## one Ga atom on free-standing graphene with a trivacancy
rev-vdW-DF2 on r2SCAN+rVV10 geometries results
remark: not checked against measurements; the path didn't fully converge; a trap on the path costs more to leave; leaving the opening costs more
barrier to pass through the sheet from where it lands: 0.28 eV

## one Mg atom on free-standing monolayer h-BN with an isolated B vacancy, rim-substituted by 3 O atoms
r2SCAN+rVV10 results
remark: not checked against measurements
barrier to pass through the sheet from where it lands: 2.62 eV

## one W atom on free-standing pristine monolayer 1H-WSe2, at 2% biaxial tension
r2SCAN+rVV10 results
remark: not checked against measurements; the top is a crossing of two electronic states; a trap on the path costs more to leave; assumes that the spin changes freely
barrier to pass through the sheet from where it lands: 0.33 eV

## single V atom on freestanding pristine monolayer 1H-MoTe2
rev-vdW-DF2 on r2SCAN+rVV10 geometries results
remark: not checked against measurements; a trap on the path costs more to leave; assumes that the spin changes freely
barrier to pass through the sheet from where it lands: 0.87 eV

## single Mg atom on freestanding 1T-PtSe2 monolayer with two Se vacancies at nearest sites on opposite faces
RPBE on r2SCAN+rVV10 geometries results
remark: not checked against measurements; leaving the opening costs more
barrier to pass through the sheet from where it lands: 1.08 eV

## Cr/1H-WSe2 free-standing monolayer with two adjacent top-face Se monovacancies (one Cr atom)
r2SCAN+rVV10 results
remark: not checked against measurements; assumes that the spin changes freely
barrier to pass through the sheet from where it lands (from above): 3.01 eV
barrier to pass through the sheet from where it lands (from below): 1.43 eV

## one Ti atom on free-standing graphene with a Stone-Wales defect
HSE06+rVV10 on r2SCAN+rVV10 geometries results
remark: not checked against measurements
barrier to pass through the sheet from where it lands: 3.58 eV

## one Ru atom on free-standing graphene with a Stone-Wales defect
rev-vdW-DF2 on r2SCAN+rVV10 geometries results
remark: not checked against measurements; assumes that the spin changes freely
barrier to pass through the sheet from where it lands: 2.95 eV

## free-standing monolayer 1H-MoS2 with a 21.8°, S-S-bonded 5-7 tilt boundary and one adsorbed Fe atom
HSE06+rVV10 on r2SCAN+rVV10 geometries results
remark: not checked against measurements; a trap on the path costs more to leave; leaving the opening costs more; this method shows no barrier at that structure
barrier to pass through the sheet from where it lands: -0.04 eV

## one Au atom on substrate-free monolayer 1H-WS2 with an isolated O_S point defect in the top S sublayer
r2SCAN+rVV10 results
remark: not checked against measurements; a trap on the path costs more to leave
barrier to pass through the sheet from where it lands (from above): 6.55 eV
barrier to pass through the sheet from where it lands (from below): 6.80 eV

## one platinum atom on a suspended hexagonal BN single layer containing a double vacancy
r2SCAN+rVV10 results
remark: not checked against measurements; assumes that the spin changes freely; leaving the opening costs more
barrier to pass through the sheet from where it lands: 0.40 eV

## GaSe monolayer, free-standing, with one top-side Se point vacancy and one In atom
r2SCAN+rVV10 results
remark: not checked against measurements
barrier to pass through the sheet from where it lands (from above): 1.80 eV
barrier to pass through the sheet from where it lands (from below): 1.55 eV

## one Mo atom adsorbed on a freestanding 1H-MoS2 monolayer bearing one upper-surface V_S, at 4% biaxial tension
HSE06+rVV10 on r2SCAN+rVV10 geometries results
remark: not checked against measurements; the top is a crossing of two electronic states; a lower path may be missing; a trap on the path costs more to leave; leaving the opening costs more
barrier to pass through the sheet from where it lands (from above): 1.41 eV
barrier to pass through the sheet from where it lands (from below): 1.74 eV

## one Bi atom on free-standing monolayer h-BN with a four-atom hole (one N and its three neighbours) whose 6 rim atoms each carry one H
r2SCAN+rVV10 results
remark: not checked against measurements; assumes that the spin changes freely
barrier to pass through the sheet from where it lands: 2.73 eV

## single Cu atom on freestanding 1H-TaS2 monolayer with one S vacancy in the top S layer
RPBE on rev-vdW-DF2 geometries results
remark: not checked against measurements
barrier to pass through the sheet from where it lands (from above): 2.77 eV
barrier to pass through the sheet from where it lands (from below): 2.27 eV

## single V atom on freestanding pristine graphene
HSE06+rVV10 on r2SCAN+rVV10 geometries results
remark: not checked against measurements; assumes that the spin changes freely
barrier to pass through the sheet from where it lands: 7.31 eV

## single Sr adatom on suspended graphene containing a triple vacancy
HSE06+rVV10 on r2SCAN+rVV10 geometries results
remark: not checked against measurements; the saddle is unconfirmed; assumes that the spin changes freely; leaving the opening costs more
barrier to pass through the sheet from where it lands: 3.10 eV

## one Sb atom on free-standing graphene with a trivacancy
RPBE on r2SCAN+rVV10 geometries results
remark: not checked against measurements; leaving the opening costs more
barrier to pass through the sheet from where it lands: 2.34 eV

## one vanadium atom on an unsupported, defect-free monolayer of 1T-HfSe2
RPBE on r2SCAN+rVV10 geometries results
remark: not checked against measurements
barrier to pass through the sheet from where it lands: 1.93 eV

## one Mo atom on free-standing monolayer 1H-MoSe2 with a vacancy of one Mo and three of its Se neighbours (cut from the upper face)
rev-vdW-DF2 on r2SCAN+rVV10 geometries results
remark: not checked against measurements; a lower path may be missing; leaving the opening costs more
barrier to pass through the sheet from where it lands (from above): 1.00 eV
barrier to pass through the sheet from where it lands (from below): 1.08 eV

## single Bi atom on freestanding 1H-MoSe2 monolayer with one Se vacancy in the top Se layer
HSE06+rVV10 on r2SCAN+rVV10 geometries results
remark: not checked against measurements; the saddle is unconfirmed
barrier to pass through the sheet from where it lands (from above): 6.77 eV
barrier to pass through the sheet from where it lands (from below): 3.45 eV

## one Rh atom on substrate-free monolayer 1H-TaS2 with an isolated O_S point defect in the top S sublayer
rev-vdW-DF2 results
remark: not checked against measurements; a trap on the path costs more to leave
barrier to pass through the sheet from where it lands (from above): 1.99 eV
barrier to pass through the sheet from where it lands (from below): 2.57 eV

## Pd adatom on suspended graphene with a 5-7 tilt grain boundary (misorientation angle 21.8°)
r2SCAN+rVV10 results
remark: not checked against measurements; assumes that the spin changes freely
barrier to pass through the sheet from where it lands: 6.76 eV

## one Pt atom on free-standing graphene with a single C vacancy whose 3 rim atoms are replaced by N
rev-vdW-DF2 on r2SCAN+rVV10 geometries results
remark: not checked against measurements; assumes that the spin changes freely
barrier to pass through the sheet from where it lands: 2.14 eV